Relaxed structures from a DFT study of the aqueous equilibrium [Ca(C5H7O2)(H2O)5]⁺ ⇌ [Ca(C5H7O2)(OH)(H2O)3] + H2O + H⁺; ligand, in any protonation state: acetylacetonate

They can include metastable forms and fragments. Learned potentials proposed many of the starting structures.

A dissolved species (5 C, 1 Ca, 16 H and 7 O atoms, singlet), relaxed in B3LYP-D4 in a continuum of water:
29
pbc="F F F"
Ca 0.448 0.593 1.032
C 0.449 -3.386 -1.385
C 0.083 -1.955 -1.063
O 0.537 -1.483 0.03
C -0.728 -1.242 -1.974
C -1.175 0.09 -1.824
C -2.055 0.682 -2.903
O -0.896 0.847 -0.839
H 0.033 -3.729 -2.341
H 1.547 -3.482 -1.412
H 0.089 -4.043 -0.576
H -1.046 -1.772 -2.872
H -3.009 1.006 -2.456
H -2.259 -0.021 -3.721
H -1.57 1.584 -3.313
O 2.304 1.083 -0.437
O 0.733 -0.5 3.172
O -0.228 2.899 1.328
O 2.263 1.475 2.633
O -1.643 -0.024 2.321
H 2.967 1.775 -0.292
H 2.234 0.989 -1.4
H 1.064 -1.403 3.271
H -1.02 3.279 0.916
H -0.033 3.469 2.087
H 1.815 0.698 3.102
H 2.09 2.255 3.181
H -2.122 0.643 2.835
H -0.874 -0.327 2.9

A dissolved species (5 C, 1 Ca, 14 H and 6 O atoms, singlet), relaxed in B3LYP-D4 in a continuum of water:
26
pbc="F F F"
Ca -1.491 0.406 0.225
C 3 1.338 1.054
C 1.811 0.719 0.353
O 0.661 1.02 0.811
C 2.047 -0.136 -0.747
C 1.065 -0.794 -1.521
C 1.517 -1.659 -2.677
O -0.191 -0.719 -1.324
H 2.984 1.048 2.118
H 2.91 2.437 1.019
H 3.96 1.04 0.613
H 3.087 -0.298 -1.03
H 1.137 -2.685 -2.533
H 2.609 -1.69 -2.787
H 1.069 -1.278 -3.61
O -3.438 -0.972 -0.217
O -1.184 -1.446 1.81
O -2.437 1.465 2.199
O -2.266 2.103 -0.966
H -4.065 -0.791 -0.934
H -3.48 -1.931 -0.076
H -0.399 -1.485 2.378
H -1.892 -1.857 2.33
H -2.649 2.411 2.233
H -2.193 1.225 3.106
H -2.174 2.528 -1.827

A dissolved species (5 C, 1 Ca, 12 H and 5 O atoms, singlet), relaxed in B3LYP-D4 in a continuum of water:
23
pbc="F F F"
Ca -0.801 1.685 0.145
C 2.402 -1.52 1.272
C 1.203 -0.936 0.559
O 0.883 0.258 0.866
C 0.522 -1.735 -0.388
C -0.609 -1.352 -1.138
C -1.207 -2.345 -2.108
O -1.183 -0.213 -1.065
H 2.224 -1.495 2.36
H 2.621 -2.551 0.965
H 3.284 -0.888 1.076
H 0.907 -2.742 -0.552
H -0.673 -3.304 -2.12
H -2.263 -2.52 -1.843
H -1.198 -1.911 -3.122
O 1 3.061 -0.565
O -1.438 1.676 2.434
O -2.364 3.036 -0.506
H 1.945 2.871 -0.466
H -0.983 1.206 3.151
H -3.078 3.594 -0.834
H 0.948 3.934 -0.983
H -2.141 2.19 2.861

A dissolved species (5 C, 1 Ca, 14 H and 6 O atoms, singlet), relaxed in B3LYP-D4 in a continuum of water:
26
pbc="F F F"
Ca 1.205 0.569 -0.735
C -0.508 -3.214 1.337
C -0.498 -1.793 0.823
O 0.558 -1.415 0.217
C -1.637 -0.987 1.043
C -1.8 0.358 0.64
C -3.102 1.056 0.963
O -0.926 1.044 0.017
H -0.336 -3.906 0.496
H 0.331 -3.35 2.041
H -1.447 -3.481 1.839
H -2.47 -1.447 1.573
H -3.81 0.413 1.501
H -2.892 1.952 1.57
H -3.568 1.404 0.026
O 2.829 -0.049 -2.206
O 1.406 2.911 -1.22
O 0.407 0.026 -3.059
O 2.423 1.009 1.282
H 3.471 -0.762 -2.311
H 0.868 3.619 -0.835
H 2.177 3.353 -1.61
H 1.409 -0.092 -3.064
H 0.21 0.726 -3.698
H 3.077 1.713 1.411
H 2.622 0.343 1.958

A dissolved species with 12 outer waters (5 C, 1 Ca, 38 H and 18 O atoms, singlet), relaxed in B3LYP-D4 in a continuum of water:
62
pbc="F F F"
Ca 0.106 0.203 -0.327
C 4.729 0.665 0.156
C 3.444 0.207 -0.488
O 2.361 0.605 0.057
C 3.507 -0.625 -1.627
C 2.41 -1.168 -2.327
C 2.676 -2.077 -3.503
O 1.184 -0.961 -2.031
H 4.763 0.293 1.194
H 4.736 1.766 0.21
H 5.622 0.32 -0.38
H 4.5 -0.883 -1.992
H 2.301 -3.087 -3.266
H 3.742 -2.142 -3.755
H 2.11 -1.721 -4.378
O -1.886 -0.863 -1.013
O 0.22 -1.777 1.177
O -0.647 1.081 1.82
O -0.339 2.256 -1.217
H -2.825 -0.564 -0.982
H -1.801 -1.615 -1.634
H 0.972 -1.707 1.82
H -0.585 -1.743 1.737
H -1.367 1.763 1.787
H -1.033 0.343 2.34
H -0.022 2.49 -2.1
O -4.079 0.503 2.109
H -4.867 0.569 2.669
H -3.658 1.396 2.13
O -1.062 5.004 2.111
H -0.343 4.608 1.548
H -0.681 5.067 3
O 0.104 -4.118 -0.272
H -0.512 -4.71 0.184
H 0.155 -3.311 0.298
O 2.047 1.39 2.637
H 1.07 1.424 2.554
H 2.329 1.222 1.704
O -0.707 -2.849 -2.591
H -0.498 -3.417 -1.812
H 0.002 -2.158 -2.547
O -4.315 0.275 -0.626
H -5.175 -0.043 -0.942
H -4.374 0.306 0.359
O -2.004 -1.174 2.801
H -2.832 -0.671 2.611
H -2.034 -1.39 3.745
O -2.711 2.853 1.687
H -2.221 3.672 1.941
H -2.821 2.904 0.699
O 0.812 3.87 0.501
H 0.37 3.255 -0.178
H 1.361 3.284 1.044
O -2.908 2.751 -1.008
H -3.387 1.9 -1.048
H -1.928 2.532 -1.148
O -0.137 -4.248 -4.893
H -0.976 -4.609 -5.214
H -0.373 -3.76 -4.066
O 2.193 -1.365 3.021
H 2.21 -0.378 2.98
H 3.076 -1.642 2.734

A dissolved species with 12 outer waters (5 C, 1 Ca, 40 H and 19 O atoms, singlet), relaxed in B3LYP-D4 in a continuum of water:
65
pbc="F F F"
Ca -0.328 0.138 0.297
C -1.324 -4.025 -1.595
C -1.438 -2.535 -1.385
O -0.735 -2.027 -0.448
C -2.304 -1.801 -2.225
C -2.55 -0.416 -2.164
C -3.547 0.194 -3.118
O -1.988 0.383 -1.337
H -1.973 -4.388 -2.402
H -0.278 -4.28 -1.828
H -1.579 -4.547 -0.658
H -2.847 -2.363 -2.984
H -4.373 0.64 -2.54
H -3.958 -0.537 -3.826
H -3.064 1.013 -3.675
O 1.672 0.223 -0.995
O 0.863 -0.619 2.119
O -0.296 2.637 0.207
O 2.154 1.574 2.756
O -1.876 0.7 2.089
H 2.358 0.726 -0.497
H 1.637 0.693 -1.865
H 1.409 -1.405 1.975
H -1.173 2.916 -0.147
H -0.284 2.951 1.142
H 1.709 0.689 2.546
H 1.399 2.174 2.908
H -2.806 0.996 1.924
H -1.867 0.029 2.807
O 0.777 -3.717 1.129
H 0.218 -3.818 1.935
H 0.248 -3.127 0.539
O -4.27 1.753 1.327
H -3.877 2.251 0.571
H -4.61 2.432 1.929
O 4.443 1.243 -3.684
H 4.534 0.407 -4.166
H 4.79 1.054 -2.776
O -0.402 2.893 2.938
H -0.88 3.573 3.435
H -1.029 2.14 2.825
O 1.796 3.7 -1.153
H 0.98 3.412 -0.668
H 1.773 4.668 -1.168
O -2.851 2.819 -0.784
H -2.613 1.923 -1.156
H -3.18 3.349 -1.525
O -0.882 -3.923 3.368
H -0.935 -2.965 3.622
H -0.455 -4.36 4.119
O 5.317 0.777 -1.124
H 6.169 1.198 -0.935
H 4.671 1.213 -0.517
O 3.375 1.973 0.371
H 2.948 1.895 1.267
H 2.923 2.714 -0.09
O 1.767 1.813 -3.229
H 1.789 2.595 -2.635
H 2.713 1.64 -3.45
O -0.958 -1.238 3.801
H -0.708 -0.942 4.688
H -0.163 -0.998 3.181
O 1.124 -6.189 0.008
H 1.001 -5.296 0.419
H 1.845 -6.595 0.51

A dissolved species with 12 outer waters (5 C, 1 Ca, 42 H and 20 O atoms, singlet), relaxed in B3LYP-D4 in a continuum of water:
68
pbc="F F F"
Ca 1.192 0.287 -0.286
C 0.906 4.704 1.062
C 1.066 3.213 1.244
O 1.407 2.544 0.219
C 0.831 2.659 2.527
C 0.979 1.307 2.883
C 0.779 0.901 4.323
O 1.29 0.371 2.064
H 0.68 5.227 2
H 1.827 5.12 0.621
H 0.09 4.888 0.342
H 0.555 3.351 3.322
H 0.028 0.095 4.374
H 0.462 1.737 4.959
H 1.722 0.487 4.717
O -1.337 0.939 0.301
O -0.287 0.903 -2.1
O 2.989 -1.353 0.181
O 2.808 0.733 -2.059
O 1.131 -0.385 -3.975
O -0.026 -1.818 -0.448
H -1.159 0.981 -0.682
H -1.897 0.144 0.419
H -0.125 1.825 -2.348
H 2.926 -1.717 1.088
H 3.025 -2.139 -0.426
H 2.477 0.281 -2.868
H 3.724 0.422 -1.895
H 0.533 0.098 -3.333
H 1.019 -1.325 -3.719
H -0.995 -1.704 -0.276
H 0.244 -2.526 0.187
O 0.519 -3.696 1.464
H 1.141 -3.182 2.04
H 0.984 -4.511 1.223
O -2.207 -3.631 1.998
H -2.596 -4.491 1.778
H -1.239 -3.74 1.848
O -2.645 -1.51 0.291
H -3.172 -1.714 -0.519
H -2.639 -2.309 0.869
O 0.733 -2.919 -2.803
H 0.324 -2.551 -1.977
H 0.137 -3.617 -3.113
O -2.592 3.371 0.158
H -2.128 2.517 0.332
H -3.205 3.145 -0.579
O -2.649 0.483 -3.067
H -1.696 0.629 -2.718
H -2.592 0.537 -4.032
O 5.199 -0.104 -0.881
H 4.53 -0.607 -0.359
H 5.779 -0.78 -1.263
O -3.476 4.546 2.451
H -3.2 4.088 1.617
H -4.132 3.956 2.85
O 2.17 -2.014 2.764
H 1.789 -1.094 2.658
H 2.567 -2.056 3.646
O -3.911 -1.734 -2.123
H -3.625 -2.502 -2.639
H -3.436 -0.961 -2.525
O -4.168 2.511 -1.987
H -3.645 1.771 -2.388
H -4.988 2.097 -1.68
O 3.092 -3.46 -1.526
H 2.279 -3.352 -2.078
H 3.833 -3.367 -2.144
